| Formula | Symmetry | Case | Method | Remark | Result |
|---|---|---|---|---|---|
| cubic Fe | Im$\bar{3}$m | vacancy-trapped nitrogen, FM, N coordinated by 5 Fe | PBEsol on rescaled RPBE geometries | not checked against measurements | interstitial N–vacancy binding energy without zero-point correction (positive = attractive) 1.19 eV; E$_b$(N–vacancy) for interstitial N (positive = attractive, incl. RPBE ZPE) 1.19 eV |
| AuAl2 | Fm-3m | N trapped at a vacancy of Al, N next to 4 Al, one Au atom moved from its own site to a site of Al | r2SCAN | not checked against measurements | interstitial N–vacancy binding energy without zero-point correction (positive = attractive) 1.33 eV; interstitial N–vacancy binding energy including zero-point energy (positive = attractive) 1.32 eV |
| cubic Mo | Im$\bar{3}$m | vacancy-trapped nitrogen, N in 5-fold Mo coordination | RPBE on rescaled r²SCAN geometries | not checked against measurements | interstitial N–vacancy binding energy without zero-point correction (positive = attractive) 1.84 eV; zero-point-corrected vacancy binding energy E$_{bind}$ of interstitial N (ZPE from r2SCAN, positive when binding is favorable) 1.84 eV |
| NiAl | Pm-3m | N trapped at a vacancy of Al, N next to 2 Ni and 3 Al, one Ni atom moved from its own site to a site of Al | r2SCAN | not checked against measurements; the lone vacancy reconstructs, with one Ni atom moved from its own site to a site of Al | interstitial N–vacancy binding energy without zero-point correction (positive = attractive) 1.17 eV; interstitial N–vacancy binding energy including zero-point energy (positive = attractive) 1.17 eV |
| Al3Sc | Pm-3m | N trapped at a vacancy of Sc, N next to 4 Al and 1 Sc | r²SCAN+rVV10 on rescaled r²SCAN geometries | not checked against measurements | interstitial N–vacancy binding energy without zero-point correction (positive = attractive) 0.27 eV; zero-point-corrected vacancy binding energy E$_{bind}$ of interstitial N (ZPE from r2SCAN, positive when binding is favorable) 0.27 eV |
| cubic Nb | Im$\bar{3}$m | vacancy-trapped nitrogen, N in 6-fold Nb coordination | r2SCAN | not checked against measurements | interstitial N–vacancy binding energy without zero-point correction (positive = attractive) 0.29 eV; interstitial N–vacancy binding energy including zero-point energy (positive = attractive) 0.29 eV |